compound	case	method	remark	result
Cu at the bcc Mo Σ19 (116)[1-10] symmetric tilt boundary	0.61 nm² per solute atom	GGA-PBEsol	the same calculation in r2SCAN missed its lab check	segregation energy at the most stable site, relative to a substitutional site in bulk Mo (negative = favorable segregation) -1.33 eV
amorphous InGaZnO4 of low density (5.24 g/cm³)	Zn atom (neighbours O at 1.89, 1.92, 2.00 and 2.01 Å; nearest metal Ga at 2.73 Å; 2.33 Å from the defect) at interstitial H (charge 0; as H on metal; nearest metals Zn at 1.7 Å, Zn at 2.3 Å, Zn at 2.9 Å, Ga at 3.1 Å and In at 3.4 Å)	r²SCAN	a learned potential made the glass; the isotropic part lacks core polarization; this form is never the stable one in HSE06	isotropic part of the ⁶⁷Zn hyperfine interaction -13.5 MHz; smallest-magnitude principal value of the ⁶⁷Zn hyperfine tensor -12.6 MHz; principal ⁶⁷Zn HFCC (middle in magnitude) -13.1 MHz; zinc-67 principal hyperfine parameter A of largest magnitude -14.7 MHz
non-crystalline In–Ga–Zn oxide with [In]:[Ga]:[Zn] = 5:1:6	O atom (neighbours Zn at 1.98 Å (which has 4 O), In at 2.10 Å (6 O), In at 2.15 Å (6 O), In at 2.28 Å (6 O)), non-defective cell, melt-quench realization 3, spectrum broadened by 1 eV, photon energies calibrated using the experimental ZnO peak	r²SCAN with half a core hole	not checked against measurements; a learned potential made the glass	X-ray absorption cross-section σ at O K-edge peak 1 of 4 0.92 Mb; O K-edge XAS intensity at the top of peak 2 of 4 (as a cross section) 0.92 Mb; maximum cross-section of the 3rd of 4 peaks in the O K-edge absorption spectrum 1.00 Mb; O K-edge absorption cross section at the 4th of 4 peaks 0.38 Mb
Al2O3/Ge(001) stack	Al atom (bonded to 5 O at 1.80 to 2.18 Å; 6.0 Å into the amorphous Al2O3 from the interface) in a stack	r²SCAN ΔSCF on HSE06 geometries	atoms' shifts narrowly missed their lab check; one small model of the interface; the frozen core made Al's shifts 12% off in test molecules	Al 2p chemical shift from the average binding energy in the bulk-like region of the amorphous Al2O3 0.40 eV